Calculated properties

| Formula | Symmetry | System | Method | Remark | Result |
|---|---|---|---|---|---|
| Mo2 S5 Te1 W1 | Cm, no. 8 | - | DFT (r2SCAN) | - | electron effective mass m* 0.64 m0 |
| B1 Mg2 Pd2 Pt4 (101) | I4/mmm, no. 139 | 4.6 Å thick layer | DFT (PBEsol) | - | surface energy γ 1.77 J m-2 |
| Cl6 Hg3 Se2 Zr1 | P2₁/c, no. 14 | - | r2SCAN50 | - | calculated largest eigenvalue gap in the neighborhood of the Fermi level 6.602 eV; calculated HOMO-LUMO gap 6.602 eV |
| Ir2 Nb1 Sb2 Y1 (010) | Pmn2₁, no. 31 | 9.0 Å thick layer | hybrid DFT (HSE06) | - | CBM depth below vacuum 3.12 eV |
| Au1 Ni1 Zn3 (010) | P2₁/m, no. 11 | 5.5 Å thick layer | DFT (r2SCAN) | - | E_vac − E_F 4.46 eV |
| Sc2In4TeS7 | Pm | - | r2SCAN+D3(BJ) | - | mean nearest-neighbour (NN) distance of tellurium for a coordination number of 3 2.806 Å; mean nearest-neighbour (NN) distance of sulfur for a coordination number of 3 2.554 Å |
| In1 La1 Pd1 Pt1 (112̄0) | R3m, no. 160 | 9.2 Å thick layer | hybrid DFT (HSE06) | doubtful: it includes the strain energy of another functional's geometry | surface energy γ 1.11 J m-2 |
| Heusler MnFe₂Al (110) | Fm3̄m, no. 225 | 7.9 Å thick layer | PET-OMat-S (machine-learned potential) | not the ground state | surface energy γ 2.36 J m-2 |
| Bi1 Mg4 Pd5 | P4/mmm, no. 123 | - | MACE-MPA-0 (machine-learned potential) | - | minimum optical phonon frequency ω_min at the Γ point (imaginary modes negative) 36.47 cm⁻¹ |
| Ba1 Pd1 Si1 | P2₁3, no. 198 | - | vdW-DF3-opt1 | - | electronic density of states near the Fermi level (within about 0.4 eV) 0.346 states/eV per atom |
| La5YIn6 | Immm | (001) surface, 8.2 Å film | DFT (r2SCAN) | - | nearest-neighbor distance averaged over all atoms 3.342 Å; film thickness (nucleus to nucleus) 5.841 Å; shortest interatomic distance 3.285 Å |
| Co3 Ge1 Hf2 | P6₃/mmc, no. 194 | - | hybrid DFT (HSE06) | - | electronic density of states near the Fermi level (within about 0.4 eV) 0.496 states/eV per atom |
| RbGeF2Cl | P21/m | (010) surface, 18.0 Å film | hybrid DFT (HSE06) | - | surface energy γ 0.11 J m-2 |
| ScTe | P63/mmc | - | optB88-vdW | - | electronic density of states near the Fermi level (within about 0.4 eV) 0.712 states/eV per atom |
| Hg1 Po1 Se2 | C2/m, no. 12 | two-dimensional structure, 1L nanosheet | rVV10 | doubtful | m_h* (harmonic average over directions) 3.347 m0 |
| Ge2 La1 Pt1 (001) | Cmcm, no. 63 | 11.0 Å thick layer | DFT (PBEsol) | - | electronic density of states near the Fermi level (within about 0.2 eV) 0.561 states/eV per atom |